PBEsol gives polar Pca2₁ ZrO₂ with cation-site fractions of 3.12% Ca and 3.12% Mo (unstressed, one Zr₃₀CaMoO₆₄ special quasi-random structure, single-domain, long axis labelled 1, positive 3 along the polarization relative to the fluorite parent phase) (remark: not checked against measurements) a piezoelectric tensor component d33 of -2.6 pm/V, a piezoelectric tensor component d31 of -4.7 pm/V, a piezoelectric tensor component d32 of -3.1 pm/V, a piezoelectric tensor component d15 of -3.9 pm/V, a piezoelectric tensor component d24 of 10.6 pm/V and a piezoelectric strain coefficient d33,f of a laterally clamped film, along c of -4.95 pm/V. rev-vdW-DF2 gives a CH₃N surface species on C54-TiSi₂(131) with Si and Ti in the outermost layer (axis lengths a < b < c) a nearest-neighbour N_ads–Si_surf distance of 1.77 Å, a nearest-neighbour N_ads–Ti_surf distance of 2.10 Å, an intramolecular C–H bond length of the adsorbed species of 1.10 Å and an intramolecular C–N bond length of the adsorbed species of 1.47 Å.